DFT results

## HNMe2 adsorbed on hydroxylated anatase TiO2(001), with 4.7 terminal OH per nm², coverage 0.78 per nm², intact
r2SCAN+rVV10 results
remark: the real surface's reconstruction is left out; at best metastable, as a reacted form is lower in r2SCAN+rVV10
surface preparation energy (distortion to the adsorption geometry): 0.55 eV
distortion energy of the adsorbate, E$_{dist}$,ads: 0.03 eV
adsorbate-slab interaction energy, excluding deformation energies: -1.75 eV
adsorption energy contribution from nonlocal vdW correlation: -0.31 eV

## MeCHO adsorbed on amorphous SiO2 with 4.1 F per nm², coverage 0.69 per nm², intact
r2SCAN+rVV10 results
remark: one small patch, and a learned potential made the glass; the surface is metastable, as it has a lower form; at best metastable, as a reacted form is lower in r2SCAN+rVV10
surface preparation energy (distortion to the adsorption geometry): 0.10 eV
distortion energy of the adsorbate, E$_{dist}$,ads: 0.01 eV
adsorbate-slab interaction energy, excluding deformation energies: -0.66 eV
adsorption energy contribution from nonlocal vdW correlation: -0.33 eV